{"compound": "monoclinic NiFeCl6", "space_group": "C2/m", "method": "r²SCAN+U+rVV10", "electron mass within layers [m_e]": 3.7, "electron density of states mass [m_e]": 5.7, "effective density of conduction states at 300 K [per cm³]": 3.4e+20, "distance to the next conduction band of its spin [eV]": 2.29, "distance to the conduction bottom of the other spin [eV]": 1.24, "hole mass [m_e]": 1.3}